First-principles data

(11-20)-oriented N2TaW surface (P3m1, no. 156), 7.7 Å thick layer by PBE => average distance from each atom to its closest neighbor 1.990 Å, slab thickness between the outermost nuclei 6.711 Å, shortest interatomic distance 1.919 Å